Calculated properties

We ran r2SCAN meta-GGA on the GaN(0001)–PdBi2 interface and found that its interfacial energy γ is 1.71 J m-2.
When the orthorhombic Zr3AlN(021)/cubic MgS(100) interface is calculated with r2SCAN+rVV10 (remark: this method failed a lab check: work of separation), the work of separation is 1.28 J m-2.
When the monoclinic ZrO2(111)/orthorhombic SrH2(001) heterointerface is calculated with r2SCAN+rVV10 with HSE06 band edges, the valence-band edge of ZrO2 above that of SrH2 is -0.80 eV and the conduction-band edge of ZrO2 above that of SrH2 is 0.19 eV.
When tetragonal CdSnAs2(110) with a monoclinic CuAl(11-2) overlayer is calculated with r2SCAN+rVV10 with HSE06 band edges (remark: this method failed a lab check: a barrier's change between two metals on one substrate), the barrier height Φ_Bn is -0.27 eV and the barrier height Φ_Bp is 0.46 eV.
We ran r2SCAN meta-GGA on the CdSe(0001)–Ta2C interface and found that its interfacial energy γ is 0.64 J m-2.
We ran r2SCAN+rVV10 on Fddd TiGe2(111) on P63mc AlN(10-10) (remark: this method failed a lab check: work of separation) and found that its work of separation is 1.41 J m-2.
We ran r2SCAN+rVV10 with HSE06 band edges on Cmcm NiB(111) on P-4m2 Ga2AsP(100) [zincblende (110)] (remark: this method failed a lab check: a barrier's change between two metals on one substrate) and found that its barrier height Φ_Bn is 1.09 eV and its barrier height Φ_Bp is 0.67 eV.
When the Dy0.6Al0.4O1.5/4H-SiC heterojunction is calculated with r2SCAN with hybrid band edges (remark: a learned potential made the glass; 4f levels left out), the valence-band edge of 4H-SiC above that of Dy0.6Al0.4O1.5 is 2.531 eV.
When the orthorhombic perovskite SrNbO3(101)/cubic Ir(100) interface is calculated with r2SCAN+rVV10, the work of separation is 3.33 J m-2, the shortest interatomic distance across the interface is 2.14 Å and the work function of SrNbO3 minus that of Ir is -3.55 eV.
When Al2O3 with a RhTa metal gate is calculated with r2SCAN meta-GGA (remark: a learned potential made the glass), the separated-electrode WF is 4.171 eV and the unrelaxed work of separation is 2.371 J m-2.
We ran r2SCAN with HSE06 band edges on PtSi on Si(110), with segregated Ag (remark: this method failed its lab check) and found that its barrier height Φ_Bn is 0.70 eV and its barrier height Φ_Bp is 0.42 eV.
When W(110) bonded to HfO2(210) (polar orthorhombic hafnia type) is calculated with r2SCAN+rVV10 with HSE06 band edges, the barrier height Φ_Bn is 2.21 eV.
When In substituting for Ga at the Pd(001)/GaN(0001) interface (1.42×10¹⁴ cm⁻²) is calculated with r2SCAN meta-GGA (remark: an idealized interface; this method failed its lab check on Si and Ge), the substitutional impurity energy on the gallium site in the bulk region of GaN, referenced to the principal interface site is 0.98 eV, the E(Ga site, 5th atomic layer of GaN) − E(main interface site) is 0.96 eV, the ΔE vs. main interface site (Ga site, 3rd atomic layer of GaN) is 0.78 eV and the energy on the Ga site in the first atomic layer of GaN relative to the main interface site is 0.00 eV.
When the diamond(001)–YNi interface is calculated with r2SCAN meta-GGA, the interfacial energy γ is 2.47 J m-2.
We ran r2SCAN+rVV10 on Rh(111) bonded to HfO2(111) (baddeleyite type) and found that its film–substrate separation is 1.73 Å.
We ran a dielectric-dependent hybrid+SOC on a SrxPb1−xSnO3 (x = 0.5)/SrZrO3 heterostructure, (001) orientation, at the in-plane lattice constant of SrZrO3 (remark: this method failed a lab check: barrier for electrons) and found that its conduction-band edge of SrZrO3 above that of Sr0.5Pb0.5SnO3 is 1.879 eV.